Calculated properties

1. CuAu-ordered In$_{0.5}$Ga$_{0.5}$Sb [P$\bar{4}$m2], (001) plane strained biaxially by -0.5%: LDA E(ε) − E(0) 0.492 meV per atom, average of the two in-plane principal stresses (tension taken as positive) -0.379 GPa